Simulation summary

| Crystal | System | Functional | Remark | Result |
|---|---|---|---|---|
| a free-standing (100) film of 6 cation layers cut from monoclinic (P21/c) Hf0.5Zr0.5O2 | Hf and Zr in alternate planes, with 1 × (O replaced by NH) on each face per 27 Å² cell | one-shot HSE06 on r2SCAN+rVV10 orbitals and geometries | not checked against measurements; sensitive to the arrangement of H; the k-mesh can miss a band edge | bulk-referenced electron affinity (average of the two surfaces) 1.63 eV |
| freestanding (100)-oriented rutile TiO2 (P42/mnm) film 6 cation layers thick | 2×2 lateral supercell (A = 54 Å²), top and bottom surfaces each carrying 3 HF | one-shot HSE06 on r2SCAN+rVV10 orbitals and geometries | not checked against measurements; sensitive to the arrangement of H; one-shot gaps come out too wide in this compound; the k-mesh can miss a band edge | mean electron affinity of the two faces 4.44 eV; computed energy band gap (counting any surface states) 4.07 eV |
| freestanding HfO2 membrane with (-101) faces and 8 cation layers, derived from the monoclinic P21/c polymorph | with 3 adsorbed NH3 per face in a 35 Å² surface unit cell | one-shot HSE06 on r2SCAN+rVV10 orbitals and geometries | not checked against measurements; some molecules are loosely bound and turn easily; sensitive to the arrangement of H; the k-mesh can miss a band edge | EA (bulk band edge, higher-vacuum-level surface) -0.35 eV; EA (bulk band edge, lower-vacuum-level surface) -0.86 eV |
| a free-standing (011) film of 7 cation layers cut from monoclinic (P21/c) ZrO2 | bare | one-shot HSE06 on r2SCAN+rVV10 orbitals and geometries | not checked against measurements; the k-mesh can miss a band edge | EA (bulk band edge, higher-vacuum-level surface) 2.10 eV; EA (bulk band edge, lower-vacuum-level surface) 1.71 eV |